| Formula | Symmetry | System | Method | Remark | Result |
|---|---|---|---|---|---|
| Y2GaAu | Amm2 | - | LDA | doubtful: the cell and its end members may not have kept one structure | energy of mixing from YGa and YAu in the Cmcm structure 30.32 meV/atom |
| SrAu2SnS4 | I222 | (100) surface, 6.5 Å film | PBEsol | - | surface energy 0.4 J/m2 |
| SrTiNiAs2 | I-4m2 | (100) surface, 5.9 Å film | r2SCAN | - | theoretical band gap 0.0 eV |
| NbAuSe2 (niobium gold selenide) | P63/mmc, hexagonal | - | PBEsol | - | formation energy -0.6 eV/atom |
| MgHg2S3 (magnesium mercury sulfide) | Imm2, orthorhombic | - | r2SCAN | - | hole mass (harmonic mean over directions) 0.305 m_e |
| TiVCoAl | F-43m | (110) surface, 10.5 Å film | TASK | doubtful | net magnetic moment 0.8 μB/atom |
| Mg2LaAs2 | P-3m1 | - | HSE06 | - | density of states within about 0.4 eV of the Fermi level 0.280 states/eV per atom |
| Ba2Bi2O7 (barium bismuth oxide) | Imma, orthorhombic | germanium replacing bismuth (Ge_Bi) (site 1 of 2), 1 of 8 replaced | r2SCAN | - | lattice constant a 7.953 Å; lattice constant b 10.96 Å; lattice constant c 8.099 Å; mean distance from the doped site to its 6 nearest neighbours 1.939 Å; change in volume per atom -2.344 % |
| intermetallic CoPt(10-10) slab | P-3m1, trigonal | film thickness 6.9 Å | PBEsol | doubtful: the cells may differ in a second way, such as a distortion that only some of them made, so their differences needn't come from the stated change | work function 5.4 eV |
| CaAlSi (calcium aluminum silicide) | I41md, tetragonal | gallium replacing silicon (Ga_Si), 1 of 10 replaced | r2SCAN+SOC | - | density of states within about 0.4 eV of the Fermi level 0.359 states/eV per atom |
| intermetallic FeCo2Ni2 | R3m, rhombohedral | - | MACE-MPA-0 (machine-learned potential) | - | lowest optical phonon at the zone centre (negative if imaginary) 80.54 cm⁻¹ |
| intermetallic LaIrNi2(11-20) slab | R3m, rhombohedral | film thickness 6.3 Å | r2SCAN | - | surface energy 1.7 J/m2 |
| BGe5N8 | P1, triclinic | far configuration | PBEsol+D3 | doubtful: it includes the strain energy of another functional's geometry | interaction energy of the pair (negative for attraction) -0.140 eV |
| Ca2Pd6As3 (calcium palladium arsenide) | P31m, trigonal | cadmium replacing calcium (Cd_Ca), 1 of 6 replaced | r2SCAN | - | density of states within about 0.4 eV of the Fermi level 0.319 states/eV per atom |
| La3AuGa3Ge2 (lanthanum gold gallium germanide) | P-62m, hexagonal | (10-10)-oriented surface, film thickness 18.9 Å | N12 | - | theoretical band gap 0.0 eV |
| Ba2Cu2CoO2S2 | I4/mmm | neutral He interstitial, 36-atom cell | r2SCAN+rVV10 | doubtful | spin polarisation near the Fermi level -33.73 %; net spin moment of the cell 10.84 μB |
| intermetallic RuNiCuAl2 | I4mm, tetragonal | - | HISS | - | density of states within about 0.2 eV of the Fermi level 0.248 states/eV per atom |
| TaTi5C4Si2 | P-3m1, trigonal | neutral silicon-site vacancy (V_Si), 48-atom host supercell | r2SCAN | - | mean outward shift of the defect site's first shell of neighbours 0.000 Å; largest shift of a host atom 0.165 Å |
| InGa4AsSb4 | Imm2 | (100) surface, 8.7 Å film | PBEsol | - | electron affinity 4.0 eV |
| ordered MoSSe0.5Te0.5 | Cm, monoclinic | - | rev-vdW-DF2 | - | hole mass (harmonic mean over directions) 1.154 m_e |
| Na4H4Cl5F3 | Cm | - | r2SCAN | - | theoretical band gap 5.6 eV |
| intermetallic BaAuZnGa2 | I-4m2, tetragonal | - | PET-OMat-S (machine-learned potential) | without LO-TO splitting | highest zone-center phonon frequency 152 cm-1 |
| intermetallic AuAg2In | I-4m2, tetragonal | - | r2SCAN | - | lattice constant a 4.264 Å; lattice constant c 8.070 Å; density 11.94 g/cm³; mean distance to the nearest neighbour 2.935 Å; shortest distance between two atoms 2.935 Å |
| intermetallic MoCo2(10-10) slab | P63/mmc, hexagonal | film thickness 4.0 Å | HSE06 | - | theoretical band gap 0.0 eV |